Computed values

| Crystal | System | Functional | Remark | Result |
|---|---|---|---|---|
| amorphous Al<sub>2</sub>O<sub>3</sub> film surface with an areal OH density of 7.2/nm² | reaction O-H* + SiH4 → O-SiH3* + H2, 1.11 nm² cell | optB88-vdW//r2SCAN+rVV10 | r2SCAN+rVV10 missed its lab check on barriers; a higher saddle may lie on the way; an unconfirmed saddle; includes a surface proton's move; one patch of a glass that a learned potential made; other bonds change too; the slab has a lower form | E<sub>TS</sub> − E<sub>IS</sub>, with the adsorbed state as initial state (IS) 0.82 eV |
| a-Si<sub>3</sub>N<sub>4</sub> (NH<sub>2</sub> areal density = 4.3 nm⁻², NH areal density = 4.3 nm⁻²) | etch step (*N)2SiF2 + HF(g) → (*N)SiF3 + *NH (HF breaking the Si-N back bond; once the site has reacted with 1 HF), at the Si that starts bonded to F at 1.59, F at 1.61, N at 1.73 and N at 1.75 Å, whose 1.73 Å bond breaks, 1.16 nm² cell | HSE06-D3(BJ)//r2SCAN+rVV10 with a CCSD(T) cluster correction | r2SCAN+rVV10 missed its lab check on barriers; its edge-sharing tetrahedra may be unusually reactive; one patch of a glass that a learned potential made; one site of one small amorphous model; the surface is metastable, as it has a lower form | E(TS) − E(adsorbed reactants) 1.38 eV; relative TS energy (separated reactants = 0) 1.03 eV; activation energy of the reverse reaction 1.13 eV |
| SiOCH, modeled as methylated amorphous SiO<sub>2</sub> with 2.8 Si-CH<sub>3</sub> and 1.4 OH per nm² | reaction O-H* + SiH3Me → O-SiH2Me* + H2 (SiH3Me = methylsilane), 1.45 nm² cell | optB88-vdW//r2SCAN+rVV10 | r2SCAN+rVV10 missed its lab check on barriers; one patch of a glass that a learned potential made; the slab may have a lower form | E<sub>TS</sub> − E<sub>IS</sub>, with the adsorbed state as initial state (IS) 1.69 eV; E<sub>TS</sub> − E(separated reactants) 1.12 eV |
| clean m-HfO<sub>2</sub>(001) | etch step CF4(g) → CF3 (on 1 Hf and 1 O) + F (on 2 Hf) (CF4 breaking its C-F bond), 1.06 nm² cell | RPBE//r2SCAN+rVV10 | not checked against measurements; the surface is metastable, as it has a lower form | forward activation barrier starting from the adsorbed reactant 1.76 eV; transition-state energy vs. reactants at infinite separation 2.06 eV; E<sub>a</sub>,rev 3.66 eV; max_(i<j) (E<sub>j</sub> − E<sub>i</sub>) along the reaction path 2.06 eV |
| otherwise H-terminated 4H-SiC(0001) with bilayer steps | reaction SiH2Cl2(g) → SiHCl2* + H* (dissociative adsorption; SiHCl2 goes to the C atom and H to the Si atom) at an atom of a step's edge and the lower terrace's nearest (bare C and bare Si), 2.62 nm² cell | rev-vdW-DF2//r2SCAN+rVV10 | r2SCAN+rVV10 missed its lab check on barriers; a barrierless path may exist; a lower path may exist | surface reaction barrier from the adsorbed reactant, E<sub>act</sub> 0.07 eV; saddle-point energy relative to the separated reactants -0.46 eV; reverse reaction barrier 2.78 eV; ΔE‡_overall, largest rise from any state to a subsequent one 0.07 eV |
| Si(100)-(2×1), with one Cl on each dimer atom | etch step (*Ge)2SiCl2 + HCl(g) → (*Ge)SiCl3 + *GeH (HCl breaking the Si-Ge back bond; once the site has reacted with 1 Cl2; Ge in place of three of the site's Si neighbours), 1.18 nm² cell | r2SCAN+rVV10 | this method missed its lab check on barriers; a lower path may exist; includes the strain of a crowded layer | forward activation barrier starting from the adsorbed reactant 1.76 eV; transition-state energy vs. reactants at infinite separation 1.59 eV; E<sub>a</sub>,rev 1.70 eV; max_(i<j) (E<sub>j</sub> − E<sub>i</sub>) along the reaction path 1.76 eV |
| clean Si(001)-2×1, with one P atom in the nearest like top site that isn't bonded to the site | reaction SiH3CH3(g) → SiH2CH3* + H* (dissociative adsorption) at the two atoms of one dimer (bare Si and bare Si), 2.36 nm² cell | RPBE//r2SCAN+rVV10 | r2SCAN+rVV10 missed its lab check on barriers | surface reaction barrier from the adsorbed reactant, E<sub>act</sub> 0.23 eV; saddle-point energy relative to the separated reactants 0.29 eV; reverse reaction barrier 2.04 eV; ΔE‡_overall, largest rise from any state to a subsequent one 0.29 eV |
| OH-covered a-InGaZnO<sub>4</sub> with 6.9 OH nm⁻² | reaction O-Sn(iPr)(NMe2)2* + H2O → O-Sn(iPr)(NMe2)(OH)* + HNMe2 (co-reactant's ligand exchange; following O-H* + Sn(iPr)(NMe2)3 → O-Sn(iPr)(NMe2)2* + HNMe2; the grafted Sn is bonded to two O of the surface), 1.16 nm² cell | RPBE//r2SCAN+rVV10 | r2SCAN+rVV10 missed its lab check on barriers; one patch of a glass that a learned potential made | surface reaction barrier from the adsorbed reactant, E<sub>act</sub> 0.71 eV; saddle-point energy relative to the separated reactants 0.30 eV; energy barrier of the reverse surface reaction, from adsorbed products 0.60 eV |
| otherwise clean Si(001)-(2×1) surface | reaction Br* + H* → HBr(g) (recombinative desorption) at the two atoms of one dimer (Si-Br and Ge-H), 2.36 nm² cell | HSE06-D3(BJ)//r2SCAN+rVV10 | r2SCAN+rVV10 missed its lab check on barriers; a lower path may exist; no saddle was found | energy barrier 2.54 eV |
| fluorinated β-Ga<sub>2</sub>O<sub>3</sub>(010) with 11.6 F/nm² | ligand transfer F* + AlH(CH3)2 → H* + AlF(CH3)2, which hands H to a top Ga atom (originally bonded to 3 F and 2 O), 1.37 nm² cell | r2SCAN+rVV10 | this method missed its lab check on barriers; a lower path may exist; the surface is metastable, as it has a lower form | forward activation barrier starting from the adsorbed reactant 0.51 eV; transition-state energy vs. reactants at infinite separation -2.34 eV; transition-state energy relative to the adsorbed products 0.17 eV; overall barrier including desorption (largest rise from any state to a later one) 1.80 eV |
| Cu<sub>2</sub>O(100) surface bearing 5.6 bridging OH groups per nm², representing the native oxide of copper | reaction [C4H9S]* + Ru(EtCp)2 → EtCp* + [C4H9S]Ru(EtCp) (Ru(EtCp)2 = bis(ethylcyclopentadienyl)ruthenium) at a full inhibitor layer of butanethiol (bound by BuSH + OH* → C4H9S* + H2O; 5.6 per nm²), 1.43 nm² cell | optB88-vdW//r2SCAN+rVV10 | not checked against measurements; a surface atom is drawn up, over an unknown barrier; an inhibitor lifts off the surface, over an unknown barrier; crowded by its periodic images; from a constrained structure, not a true saddle | E<sub>TS</sub> − E<sub>IS</sub>, with the adsorbed state as initial state (IS) 6.19 eV |
| Cu(111) with a terrace Br coverage of 1.1 nm⁻² | etch step *CuBr + *Br → CuBr2(g) (the Cu is an adatom, and takes Br from the terrace), 0.88 nm² cell | rev-vdW-DF2//r2SCAN+rVV10 | not checked against measurements; a higher saddle may lie on the way | reaction barrier 0.10 eV; transition-state energy relative to the adsorbed products 0.17 eV |
| amorphous TiO<sub>2</sub> film surface with an areal OH density of 4.1/nm² | reaction O-H* + HfCpCl3 → O-Hf(C5H5)Cl2* + HCl (HfCpCl3 = trichloro(cyclopentadienyl)hafnium), 1.46 nm² cell | ωB97M-V//r2SCAN+rVV10 | r2SCAN+rVV10 missed its lab check on barriers; one patch of a glass that a learned potential made | E<sub>TS</sub> − E<sub>IS</sub>, with the adsorbed state as initial state (IS) 0.79 eV; E<sub>TS</sub> − E(separated reactants) -1.15 eV |
| otherwise H-covered Ge(110) | reaction Cl* + H* → HCl(g) (recombinative desorption) at two bonded surface atoms (Ge-Cl and Ge-H), 1.36 nm² cell | HSE06-D3(BJ)//r2SCAN+rVV10 | r2SCAN+rVV10 missed its lab check on barriers | energy barrier 2.04 eV; energy barrier of the reverse surface reaction, from adsorbed products 0.23 eV; overall energy barrier including desorption (largest rise from any state to a later one) 2.13 eV |
| otherwise H-passivated C(111) diamond surface | reaction C2H4(g) → C2H4* (addition to dangling bonds; one C atom bonds to each site) at two neighbouring top atoms (bare C and bare C), 0.88 nm² cell | r2SCAN+rVV10 | this method missed its lab check on barriers; a spin crossing wasn't calculated; no saddle was found | E<sub>act</sub>, measured from the start of the reaction coordinate 0.00 eV |
| clean (110) facet of W | reaction IMe → C5H7N2* + H* (by C-H scission; IMe = 1,3-dimethylimidazol-2-ylidene), 1.13 nm² cell | r2SCAN+rVV10 | this method missed its lab check on barriers | E<sub>TS</sub> − E<sub>IS</sub>, with the adsorbed state as initial state (IS) 1.07 eV; E<sub>TS</sub> − E(separated reactants) -3.04 eV |
| bare Co(0001) | etch step HF(g) → F (on 3 Co) + H (on 3 Co) (HF breaking its H-F bond), 0.84 nm² cell | RPBE//r2SCAN+rVV10 | not checked against measurements | forward activation barrier starting from the adsorbed reactant 0.61 eV; transition-state energy vs. reactants at infinite separation 0.70 eV; E<sub>a</sub>,rev 1.11 eV; max_(i<j) (E<sub>j</sub> − E<sub>i</sub>) along the reaction path 0.70 eV |
| H-covered GaN(0001) | reaction In(CH3)3(g) + H* → In(CH3)2* + CH4(g) (exchange with a surface group; the molecule's C atom bonds to the surface group's H atom, and the rest of the molecule stays on the surface) at a surface Ga atom, H on three top atoms in four, 1.05 nm² cell | HSE06-D3(BJ)//r2SCAN+rVV10 | not checked against measurements; other bonds change too | E<sub>act</sub>, measured from the start of the reaction coordinate 2.58 eV; saddle-point energy relative to the separated reactants 0.66 eV |
| TiN(100) (clean surface) | reaction Ru(chd)(CO)3 → Ru(chd)(CO)2* + CO* (Ru(chd)(CO)3 = tricarbonyl(1,3-cyclohexadiene)ruthenium) at a full inhibitor layer of butanal (bound by butanal → C4H7O* + ½ H2; 5.6 per nm²), 1.78 nm² cell | r2SCAN+rVV10 | not checked against measurements; a structure isn't fully relaxed; from a constrained structure, not a true saddle; its electronic state is in doubt | E<sub>TS</sub> − E<sub>IS</sub>, with the adsorbed state as initial state (IS) 5.40 eV |
| H-passivated Si(001)-2×1, except at the reaction site, with a single As atom in the closest non-bonded top-layer site of the same type | reaction Cl* + H* → HCl(g) (recombinative desorption) at neighbouring atoms of two dimers in one row (Si-Cl and Si-H), no H on As, 2.36 nm² cell | HSE06-D3(BJ)//r2SCAN+rVV10 | r2SCAN+rVV10 missed its lab check on barriers | energy barrier 2.96 eV; energy barrier of the reverse surface reaction, from adsorbed products 0.07 eV; overall energy barrier including desorption (largest rise from any state to a later one) 3.14 eV |
| clean (110) facet of Mo | reaction BuSH → SBu* + H* (by S-H scission; BuSH = butanethiol), 1.12 nm² cell | r2SCAN+rVV10 | this method missed its lab check on barriers | E<sub>TS</sub> − E<sub>IS</sub>, with the adsorbed state as initial state (IS) 0.15 eV; E<sub>TS</sub> − E(separated reactants) -1.91 eV |
| Ir(111) with a terrace Cl coverage of 5.9 nm⁻² | etch step *IrCl3 + *Cl → IrCl4(g) (the Ir is an adatom, and takes Cl from the terrace), 1.02 nm² cell | RPBE//r2SCAN+rVV10 | not checked against measurements | reaction barrier 0.60 eV; transition-state energy relative to the adsorbed products 0.02 eV |
| bare WC(0001), ending in W | reaction SiMe3(NMe2) → C5H14NSi* + H* (by C-H scission; SiMe3(NMe2) = (dimethylamino)trimethylsilane), 0.88 nm² cell | RPBE//r2SCAN+rVV10 | r2SCAN+rVV10 missed its lab check on barriers; a lower, reacted state exists | E<sub>TS</sub> − E<sub>IS</sub>, with the adsorbed state as initial state (IS) 0.54 eV |
| CaMgSi<sub>2</sub>O<sub>6</sub> with an amorphous structure | reaction Mg-O + H2O → Mg-OH + H-O of one molecule with one Mg-O bond, at one 1.97 Å bond picked as typical, with the attacked Mg bonded to 6 O, and the leaving O to 1 Si, 1 Mg and 1 Ca at angles of 101° and 129° to the bond | r2SCAN+rVV10 | barely checked against measurements; a learned potential made the glass; other bonds change too; probably about 0.2 eV too low, to judge by coupled cluster on molecules; the search is unsure in glasses with a metal; includes the molecule's move from another atom, where it may react more easily; the attacked bond doesn't fully break | E<sub>act</sub> with respect to the molecule's most favorable state next to the bond 1.33 eV |
| hydroxylated (0001) surface of hexagonal La<sub>2</sub>O<sub>3</sub> with 10.0 OH groups per nm² | reaction O-H* + O-Hf(C5H5)(NMe2)2* → (O)2Hf(C5H5)(NMe2)* + HNMe2 (later ligand exchange; following O-H* + HfCp(NMe2)3 → O-Hf(C5H5)(NMe2)2* + HNMe2; the grafted Hf is bonded to one O and one OH of the surface), 1.20 nm² cell | rev-vdW-DF2//r2SCAN+rVV10 | r2SCAN+rVV10 missed its lab check on barriers | energy barrier 0.21 eV; energy barrier of the reverse surface reaction, from adsorbed products 0.40 eV; overall energy barrier including desorption (largest rise from any state to a later one) 0.52 eV |
| fluorinated wurtzite ZnO (10-10) surface with an F coverage of 11.9 nm⁻² | ligand transfer F* + AlCl3 → Cl* + AlFCl2, which hands Cl to a top Zn atom (originally bonded to 4 F and 1 O), 1.34 nm² cell | HSE06-D3(BJ)//r2SCAN+rVV10 | r2SCAN+rVV10 missed its lab check on barriers; a higher saddle may lie on the way; a lower path may exist; other bonds change too; the surface is metastable, as it has a lower form | activation energy from an intermediate 0.57 eV; transition-state energy vs. reactants at infinite separation -1.98 eV; backward barrier from an intermediate 1.51 eV; overall barrier including desorption (largest rise from any state to a later one) 2.69 eV |
| amorphous Si2N2O with 1.7 NH2, 3.4 OH and 3.4 NH per nm² | reaction N-H* + Si2H6 → N-SiH3* + SiH4, 1.18 nm² cell | HSE06-D3(BJ)//r2SCAN+rVV10 | r2SCAN+rVV10 missed its lab check on barriers; its edge-sharing tetrahedra may be unusually reactive; one patch of a glass that a learned potential made; the slab has a lower form | E<sub>TS</sub> − E<sub>IS</sub>, with the adsorbed state as initial state (IS) 1.73 eV; E<sub>TS</sub> − E(separated reactants) 1.14 eV |
| bare Ru(0001) | reaction SiMe2Cl2 → SiC2H6* + Cl* + Cl* (in which further bonds part too; SiMe2Cl2 = dichlorodimethylsilane), 1.01 nm² cell | r2SCAN+rVV10 | this method missed its lab check on barriers | E<sub>TS</sub> − E<sub>IS</sub>, with the adsorbed state as initial state (IS) 0.49 eV; E<sub>TS</sub> − E(separated reactants) -0.41 eV |
| hydroxylated m-ZrO<sub>2</sub>(-111) slab carrying 4.5 bridging OH per nm² | reaction Mo(PhEt)2 → Mo(PhEt)* + PhEt (Mo(PhEt)2 = bis(ethylbenzene)molybdenum), 1.33 nm² cell | optB88-vdW//r2SCAN+rVV10 | r2SCAN+rVV10 missed its lab check on barriers; a higher saddle may lie on the way; a lower path may exist | E<sub>TS</sub> − E<sub>IS</sub>, with the adsorbed state as initial state (IS) 1.67 eV; E<sub>TS</sub> − E(separated reactants) 0.41 eV |
| RuAl(110) with 1.0 Cl per nm² on its terrace | etch step *AlCl2 + *Cl → AlCl3(g) (the Al is an adatom, and takes Cl from the terrace), 1.00 nm² cell | rev-vdW-DF2//r2SCAN+rVV10 | not checked against measurements; its electronic state is in doubt; r2SCAN+rVV10's magnetism here may be an artefact | reaction barrier 0.25 eV; transition-state energy relative to the adsorbed products 0.11 eV; overall barrier including desorption (largest rise from any state to a later one) 2.40 eV |